* Ag12ZnAl3 [#123]: DFT-r2SCAN plasma frequency 7.58 eV, rms Fermi velocity 11.4 ×10⁵ m/s, resistivity times mean free path 10.1 ×10⁻¹⁶ Ω m², lowest plasma frequency 7.32 eV, highest plasma frequency 7.71 eV, resistivity times mean free path along best axis 9.69 ×10⁻¹⁶ Ω m²
* C14H20Br2O2 [#14]: r2SCAN+rVV10 shifted to the HSE06 gap refractive index at long wavelengths 1.72, electronic permittivity 2.95, refractive index at 589 nm 1.75, birefringence at long wavelengths 0.038, birefringence at 589 nm 0.040, Abbe number 27
* TiTaCo2Ir2Zn2 [P-4m2]: DFT-r2SCAN sizes of spin moments (with spin-orbit coupling, Co) 1.36 μB
* BiPoBr [#156]: r2SCAN+rVV10 shifted to the HSE06 gap refractive index at long wavelengths 3.41, electronic permittivity 11.6, refractive index at 589 nm 4.39, birefringence at long wavelengths 0.282, birefringence at 589 nm 0.825, onset of direct absorption at 1 per μm 1.52 eV
* CuMnBr5 [#15]: r2SCAN+U+rVV10 states at the Fermi level per eV per atom of its element (Cu 3d) 0.040, states at the Fermi level per eV per atom of its element (Mn 3d) 0.48, states at the Fermi level per eV per atom of its element (Br 4p) 0.35
* CaCoGe2O6 [C2/c]: r2SCAN+U electron mass (at 7° from c) 0.38 m_e, electron mass (at 7° from the normal to the bc plane) 0.39 m_e, electron mass (along b) 0.43 m_e
* Ti8Ir2Ga [#12]: DFT-r2SCAN states at the Fermi level per eV per atom of its element (Ti 3d) 0.70, states at the Fermi level per eV per atom of its element (Ir 5d) 0.14, states at the Fermi level per eV per atom of its element (Ga 4s) 0.017, states at the Fermi level per eV per atom of its element (Ga 4p) 0.26
* Sr4Au3In [#25]: DFT-r2SCAN reflectance (450 nm) 38 %, reflectance (550 nm) 52 %, reflectance (633 nm) 58 %, reflectance (650 nm) 60 %